DFT results

Q: What does r2SCAN give for Hg4In7 (P4/mmm, #123)?
A: The ΔEf is 0.02 eV per atom.

Task: estimate the HSE06+D3 result for HgICl (I212121).
Answer: ΔEf -0.54 eV per atom

Q: What does r2SCAN give for Y2ReRu3 (P63/mmc)?
A: The ΔEf is -0.30 eV per atom.

Task: estimate the r2SCAN result for ordered BSe0.5S0.5 (P63mc, #186).
Answer: ΔEf -0.32 eV per atom

Q: What does LDA give for MoS6SnTa2 (P-6m2, #187)?
A: The ΔEf is -1.03 eV per atom.

Task: estimate the r2SCAN result for ordered LiHg0.5Cd0.5 (Fm-3m, #225).
Answer: ΔEf -0.31 eV per atom

Q: What does r2SCAN give for TaGeB (Cmcm)?
A: The ΔEf is -0.35 eV per atom.

Q: What does r²SCAN+rVV10 give for CaSc2Se4 (P2/m, #10)?
A: The ΔEf is -2.07 eV per atom.

Q: What does r²SCAN+rVV10 give for AlSbSeZn (Pmm2, #25)?
A: The ΔEf is -0.46 eV per atom.

Q: What does r2SCAN give for RuIr3B (P3m1)?
A: The ΔEf is -0.09 eV per atom.

Q: What does HSE06 give for N2NaNb (R-3m, #166)?
A: The ΔEf is -0.84 eV per atom.

Task: estimate the r²SCAN+rVV10 result for Ag2Cs2S4Ti (P42/mcm, #132).
Answer: ΔEf -1.20 eV per atom